clean InAs(001)-(2×4)β2, reaction Si2H6(g) → SiH3* + SiH3* (dissociative adsorption) at the two atoms of one dimer (bare As and bare As), the dimer is a top one, 2.96 nm² cell; rev-vdW-DF2//r²SCAN+rVV10 (remark: not checked against measurements); adsorption energy before reaction (negative if bound): -0.34 eV; reaction energy (from the separated reactants to the product): 0.19 eV
otherwise H-saturated Si(110), reaction Ga(CH3)3(g) → Ga(CH3)2* + CH3* (dissociative adsorption) at two top atoms that face each other across a trough (bare Si and bare Si), 1.25 nm² cell; r²SCAN+rVV10 (remark: not checked against measurements); adsorption energy before reaction (negative if bound): -0.44 eV; reaction energy (from the separated reactants to the product): -2.86 eV
chlorine-passivated (2×1) reconstruction of the germanium (001) surface, outside the reaction site, reaction SiCl4(g) → SiCl3* + Cl* (dissociative adsorption) at the two atoms of one dimer (bare Ge and bare Ge), 2.56 nm² cell; rev-vdW-DF2//r²SCAN+rVV10 (remark: not checked against measurements); adsorption energy before reaction (negative if bound): -0.57 eV; reaction energy (from the separated reactants to the product): -0.96 eV
amorphous SiO₂ with 4.1 × 10¹⁴ F atoms/cm², etch step (*O)2SiF2 + H(g) → (*O)SiHF2 + *O• (H• breaking the Si-O back bond, from the Si side), at a site with one Si that starts bonded to F at 1.56, F at 1.58, O at 1.60 and O at 1.61 Å, whose 1.60 Å bond breaks, 1.45 nm² cell; HSE06-D3(BJ)//r²SCAN+rVV10 (remark: not checked against measurements; one patch of a glass that a learned potential made; one site of one small amorphous model; the surface is metastable, as it has a lower form); adsorption energy before reaction (negative if bound): -0.05 eV